DFT results

Compound & Method & Remark & Harmonic-oscillator adsorption free energy at 10 Pa, 200 °C [eV] & Harmonic-oscillator adsorption free energy at 10 Pa, 300 °C [eV] & Harmonic-oscillator adsorption free energy at 10 Pa, 400 °C [eV] \\
\hline
MoOBr$_2$ on Mo(110) & optB88-vdW//rev-vdW-DF2 & the same calculation in rev-vdW-DF2 missed its lab check on binding energies; some starts fell apart, so it may be short-lived & -3.69 & -3.40 & -3.11 \\
CH2NH adsorbed on Si-terminated C49-TiSi2(021) (axes a < c < b) & r²SCAN+rVV10//rev-vdW-DF2 & the same calculation in rev-vdW-DF2 missed its lab check on binding energies; the surface itself rearranges & -0.76 & -0.49 & -0.22 \\
Al(CH$_3$)Cl$_2$ on Ru(0001) & rev-vdW-DF2 & this method missed its lab check on binding energies; a bond is so stretched that an adsorbate may be little more than its pieces; some starts fell apart, so it may be short-lived & -1.20 & -0.94 & -0.69 \\